DFT results

Within r2SCAN+U, triclinic Ni6O7 [P-1, #2] is found to have a formation energy of -1.08 eV per atom.
Within r2SCAN+rVV10, the (11-20) facet of trigonal GaSnSe2 [P3m1, #156] is found to have a surface energy of 0.52 J/m².
Within r²SCAN, orthorhombic Sc2NbO5 [Pnnm, #58] is found to have a net magnetic moment of 0.00 μB per atom.
Within r²SCAN, tetragonal SnSi5 [P4/nmm, #129] is found to have a net magnetic moment of 0.00 μB per atom.
Within r²SCAN, orthorhombic ZrGa2 [Imma, #74] (NM calculation) is found to have a density of 7.33 g/cm³, a cohesive energy of 4.43 eV/atom and a states at Fermi level of 0.149 per eV per atom.
hexagonal InAlO3 [P63/mmc, #194] was studied in HSE06, where its computed band gap equals 4.11 eV.
Within r²SCAN, cubic Ti6AlSb [Pm-3, #200] is found to have a largest atomic moment of 0.79 μB, a magnetisation of 0.58 T, a size of the spin polarisation at Fermi level of 0.00 % and a lead of parallel spins over the best other order of 7 meV per magnetic atom.
trigonal La2GeBr2 [P-3m1, #164] was studied in r2SCAN+D4, where its formation energy equals -1.75 eV per atom.
Within PBEsol, monoclinic YNb3C3 [Cm, #8] is found to have a density of 7.06 g/cm³ and a states at Fermi level of 0.31 per eV per atom.
Within r2SCAN+rVV10, rhombohedral CoTiMoS6 [R3m, #160] is found to have a volume of 17.6 Å³ per atom.
orthorhombic ZrTi2Cr3Ge3 [Amm2, #38] was studied in r²SCAN, where its volume equals 15.8 Å³ per atom.
cubic V6SbP [F4132, #210] (double counting: fixed, bands: r2scan, kelvin: 600) was studied in r2SCAN+DMFT at 600 K with a fixed double counting, where its magnetic ions' share of the states at the poorer edge of the gap by DMFT, taken as 0 if there is no gap or a wide band sets it equals 0.00 %.
orthorhombic KSrTaTcO6 [Cmmm, #65] was studied in r²SCAN, where its computed least direct gap equals 1.52 eV.
Within r2SCAN+U, the (010) surface of Lu5Cu3O12 [Pc] is found to have a surface energy of 1.82 J/m².
Within r2SCAN+rVV10, trigonal ZnSnN2 [P3m1, #156] is found to have a volume of 12.1 Å³ per atom.
Within r²SCAN, the (110) surface of Cs4AgAu3 [Im-3m] is found to have a surface energy of 0.18 J/m².